With LAK on r2SCAN geometries, we obtain for an O atom (bonded to 1 In, 1 Ga and 2 Zn; 3.36 Å from the defect) at an O vacancy (charge 0; the missing O was bonded to 2 Ga and 1 Zn; nearest metals Ga at 2.3 Å, Zn at 2.7 Å, Ga at 3.1 Å, Ga at 3.2 Å and Zn at 3.5 Å) in amorphous-phase InGaZnO₄ (remark: such values missed their lab check; a learned potential made the glass; includes a lasting rearrangement of the glass) a C_Q (e²qQ/h) of ¹⁷O of -1.79 MHz.

Calculations on an O atom (bonded to 1 In, 1 Ga and 2 Zn; 3.96 Å from the defect) at interstitial H (charge -1; as H on metal; nearest metals Zn at 1.7 Å, In at 1.9 Å, Zn at 2.8 Å, Zn at 2.9 Å and Zn at 3.2 Å) in amorphous indium gallium zinc oxide with an atomic ratio of In:Ga:Zn = 1:3:6 with r²SCAN (remark: such values missed their lab check; a learned potential made the glass; usually not the lowest form at this charge) yield a C_Q (e²qQ/h) of ¹⁷O of -1.68 MHz and an asymmetry parameter η of the electric field gradient tensor of 0.33.

Calculations on an O atom (bonded to 1 In and 2 Ga; 3.19 Å from the defect) at an O vacancy holding one H (charge +1; as H on metal; the missing O was bonded to 1 In and 2 Ga; nearest metals Ga at 1.8 Å, In at 2.2 Å, Ga at 2.3 Å, Ga at 3.4 Å and Ga at 3.7 Å) in indium gallium oxide (amorphous, 1 In per 5 Ga) with LAK on r2SCAN geometries (remark: such values missed their lab check; a learned potential made the glass) yield a C_Q (e²qQ/h) of ¹⁷O of 3.08 MHz.

Calculations on an O atom (bonded to 2 In and 1 Zn at 1.91 to 2.11 Å) in amorphous indium gallium zinc oxide with an atomic ratio of In:Ga:Zn = 2:1:1 (defect-free, quenched sample 2) with HSE06 on r2SCAN geometries (remark: such values missed their lab check; a learned potential made the glass) yield a C_Q (e²qQ/h) of ¹⁷O of 4.67 MHz.